PBEsol gives the band of the O-H stretch of OH bonded to Si (one mode per cell) at the reacting site after the step O-H* + Hf(OMe)4 → O-Hf(OMe)3* + MeOH on SiO2(101) (α-cristobalite, 4.9 single silanols/nm²) (cell area 1.6 nm²) (remark: such values missed their lab check in r2SCAN+rVV10; the product may have lower forms) a harmonic frequency of 3705 cm-1.

r²SCAN gives Ge on Al's site next to interstitial H in alpha-Al2O3 (space group R-3c) (charge -2, C3 symmetry) a d(H–Ge) at the defect of 1.530 Å and a net μ_spin of 0 μB.

rev-vdW-DF2 gives the *Al(N(CH3)2)2 + *ScCl3 → *Al(N(CH3)2)2Cl + *ScCl2 step over the Al–Sc-terminated Al3Sc (111) facet a Sc-Cl separation at the saddle point for the dissociating bond of 3.35 Å, a d(Al–Cl) at the transition state for the incipient bond of 2.37 Å, a ν‡ (magnitude of the imaginary frequency, fixed slab) of 43 cm-1 and a ZPE difference between transition state and initial state of 0.00 eV.

HSE06 ΔSCF on r2SCAN geometries gives an O atom (neighbours Ga at 1.89 Å (which has 4 O), Zn at 2.01 Å (4 O), Zn at 2.11 Å (4 O), In at 2.17 Å (5 O); 2.4 Å from the defect) at an O vacancy holding one H (charge +1; as H on metal; the missing O was bonded to 2 In and 1 Zn; nearest metals In at 2.1 Å, In at 2.1 Å, Zn at 2.3 Å, Ga at 2.9 Å and Zn at 3.1 Å) in amorphous InGaZnO4 (remark: not checked against measurements; a learned potential made the glass; the structure isn't a minimum in HSE06; without the cell's charged background, about 0.2 eV higher per unit of positive charge) an O 1s core-level binding energy shift relative to the O average in the defect-free film of 0.65 eV.